Simulation summary

When a 2D sheet of Sn₅S₆Se₄ (C2/m) (2 layers thick) is calculated with HSE06+D3, the electron affinity χ is 4.96 eV.
When a (110)-oriented elpasolite CrNaK₂F₆ surface (5.8 Å thin film) is calculated with LDA, the electron affinity χ is 2.62 eV.
We ran LDA on the (110) surface of Ag2CdGeSe2Te2 (Fmm2) (15.3 Å film) and found that its electron affinity χ is 4.55 eV.
When a 2D sheet of N₂S₃Cl₂ (P2₁) (2 layers thick) is calculated with r2SCAN+D3(BJ) (remark: doubtful), the electron affinity χ is 4.60 eV.
When a (110)-oriented HgCu₂GeS₂Te₂ surface (Fmm2) (14.5 Å thin film) is calculated with HSE06 (remark: doubtful: the cells may differ in a second way, such as a distortion that only some of them made, so their differences needn't come from the stated change), the electron affinity χ is 4.84 eV.
We ran HSE06 on a (010)-oriented AlCdCuTe₃ surface (Cm) (6.5 Å thin film) and found that its electron affinity χ is 3.91 eV.
When a (001)-oriented ZnSi₂O₅ surface (Cmcm) (14.6 Å thin film) is calculated with HSE06, the electron affinity χ is 3.59 eV.
When a (010)-oriented KRbSe₅ surface (Cm) (8.4 Å thin film) is calculated with HLE16, the electron affinity χ is 4.28 eV.